Computed values

Formula; System; Theory; Mean Z* of Ga normal to the c axis [e]; Average Born effective charge of Ga along the c axis [e]; Mean Z* of Ca normal to the c axis [e]; Average Born effective charge of Ca along the c axis [e]; Mean Z* of Ti normal to the c axis [e]; Average Born effective charge of Ti along the c axis [e]
wurtzite GaN co-doped with Ca (8.33% of cation sites) and Ti (8.33% of cation sites); (0001) film, 0% biaxial strain, one Ga₄₀Ca₄Ti₄N₄₈ SQS; r2SCAN+rVV10; 2.69; 2.81; 2.18; 2.43; 3.55; 4.04